tetragonal GaAg2BO4 [No. 82] by MACE-MPA-0+D3(BJ) (machine-learned potential) -> formation energy -1.46 eV/atom
monoclinic ordered CuAl0.5Ga0.5Cl4 [No. 5] by rVV10 (remark: doubtful: it includes the strain energy of another functional's geometry) -> formation energy -1.18 eV/atom
CsHSe [Ama2] by PET-MAD-S 1.6 (machine-learned potential) -> formation energy -0.83 eV/atom; vs experiment: CsHSe (Pm-3m): formation enthalpy = -36.7 kcal/mol, or -0.53 eV/atom (298 K)
tetragonal Sn2NiSrSi [No. 107] by optB86b-vdW -> formation energy -0.46 eV/atom
cubic La3CSb [No. 221] by LDA -> formation energy -0.50 eV/atom
monoclinic Sn3Si2Ge4C3 [No. 8] by SevenNet-l3i5 (machine-learned potential) -> formation energy 0.39 eV/atom
AlGaSeS [Pm] by r2SCAN (remark: doubtful: it includes the strain energy of another functional's geometry) -> formation energy -0.85 eV/atom
monoclinic InAlCaO4 [No. 11] by HSE06 -> formation energy -2.53 eV/atom
Ba6GeO8 [Fm-3m] by r2SCAN (remark: doubtful: two programs disagree under PBEsol) -> formation energy -2.56 eV/atom
Cs2AcLaTeS3 [Pm] by BLYP -> formation energy -1.87 eV/atom
V2Rh [Fd-3m] by rSCAN -> formation energy -0.21 eV/atom
LiRh2Sn [Fm-3m] by HSE06 -> formation energy -0.76 eV/atom